1. ScZrBi (I4/mmm), neutral bismuth vacancy defect, 30-atom supercell, referenced to the pure elements: BEEF-vdW (remark: doubtful: it includes the strain energy of another functional's geometry) energy of formation 3.3 eV